Computed values

At the HSE06 (partly with r2SCAN force constants) + T-matrix and Boltzmann transport level, the C_Si defect in beta-Si3N4 (direction-averaged, at a neutral defect density of 1e20 cm^-3) (remark: the same calculation in r2SCAN missed its lab check; this method makes the pure crystal's conductivity far too high) shows a κph at T = 200 K of 256 W/(m·K), a κph at T = 400 K of 112 W/(m·K) and a κph at T = 600 K of 70.9 W/(m·K).
According to PBEsol (partly with r2SCAN force constants) + T-matrix and Boltzmann transport, Ti on Ga's site in wurtzite GaN (P63mc) (charge +1, no free-carrier scattering, 1e20 defects/cm³, averaged over directions) (remark: the same calculation in r2SCAN missed its lab check on dopants that give free carriers; the defect's scattering is probably a little low; from a small supercell, whose images affect the defect strongly) has a κph at T = 200 K of 267 W/(m·K), a κph at T = 400 K of 124 W/(m·K) and a κph at T = 600 K of 81.3 W/(m·K).
According to PBEsol (partly with r2SCAN force constants) + T-matrix and Boltzmann transport, the N_i defect in rock salt MgO (net charge -1 per defect, number density 1 x 10^20/cm^3, scattering by free charge carriers excluded) (remark: the same calculation in r2SCAN missed its lab check on dopants that give free carriers; the defect's scattering is probably a little low; rough, as an atom is too loosely held to be harmonic) has a κph at T = 200 K of 40.5 W/(m·K), a κph at T = 400 K of 26.4 W/(m·K) and a κph at T = 600 K of 18.4 W/(m·K).
At the PBEsol (partly with r2SCAN force constants) + T-matrix and Boltzmann transport level, the Ti_In defect in zinc blende InP (net charge +1 per defect, number density 1 x 10^20/cm^3, scattering by free charge carriers excluded) (remark: the same calculation in r2SCAN missed its lab check on dopants that give free carriers; the defect's scattering is probably a little low) shows a κph at T = 200 K of 29.9 W/(m·K), a κph at T = 400 K of 17.1 W/(m·K) and a κph at T = 600 K of 11.8 W/(m·K).
At the PBEsol (partly with r2SCAN force constants) + T-matrix and Boltzmann transport level, the Li_Al defect in sapphire (Al2O3) (charge state -2, free-carrier scattering neglected, defect concentration 1 × 10²⁰ cm⁻³, directionally averaged) (remark: the same calculation in r2SCAN missed its lab check on dopants that give free carriers; the defect's scattering is probably a little low) shows a κph at T = 200 K of 59.3 W/(m·K), a κph at T = 400 K of 23.1 W/(m·K) and a κph at T = 600 K of 15.0 W/(m·K).
At the PBEsol (partly with r2SCAN force constants) + T-matrix and Boltzmann transport level, the Sc_Ga defect in ZnInGaO4 (R3m, no. 160) (direction-averaged, ordered cell, neutral charge state, n_def = 1×10^20 cm^-3) (remark: the same calculation in r2SCAN missed its lab check; the real, disordered material conducts heat much less well) shows a κph at T = 200 K of 39.3 W/(m·K), a κph at T = 400 K of 15.9 W/(m·K) and a κph at T = 600 K of 9.89 W/(m·K).
According to HSE06 (partly with r2SCAN force constants) + T-matrix and Boltzmann transport, oxygen vacancies in monoclinic HfO2 (P21/c, no. 14) (three-coordinate oxygen site, charge state 0, defect density 1 × 10^20 cm^-3, orientationally averaged) (remark: the same calculation in r2SCAN missed its lab check; the host's anharmonic force constants fit less well than usual; a lower structure may have been missed; this charge state may not be the stable one) has a κph at T = 200 K of 17.6 W/(m·K), a κph at T = 400 K of 8.71 W/(m·K) and a κph at T = 600 K of 5.99 W/(m·K).
At the HSE06 (partly with r2SCAN force constants) + T-matrix and Boltzmann transport level, the Zn_In defect in zinc blende InAs (net charge -1 per defect, number density 1 x 10^20/cm^3, scattering by free charge carriers excluded) (remark: the same calculation in r2SCAN missed its lab check on dopants that give free carriers; the defect's scattering is probably a little low; the change in the bonds probably reaches beyond the atoms calculated) shows a κph at T = 200 K of 36.3 W/(m·K), a κph at T = 400 K of 17.1 W/(m·K) and a κph at T = 600 K of 10.6 W/(m·K).